Calculations on substitutional Ta on Cu sites at the (112)[1-10] symmetric tilt grain boundary of θ-phase CuAl2 (substituting for Cu 1.6 Å from the boundary plane, one solute atom per 0.83 nm²) with DFT (r2SCAN) (remark: not checked against measurements) yield an E_seg relative to a substitutional site in bulk CuAl2 (negative if bound) of -0.71 eV.